Calculated properties

crystal  symmetry  method  remark  mean distance from the Cr site to its 3 nearest neighbours [Å]
Ti5Cr3C2N2  C2  r2SCAN meta-GGA  doubtful  2.026
monoclinic Cr2HfN2Ti  Pm  r2SCAN meta-GGA  doubtful  1.987